DFT results

Formula, Symmetry, Theory, Heat of formation [eV/atom]
Ag1 Cl6 Ir1 K2, No. 164, r2SCAN meta-GGA, -1.32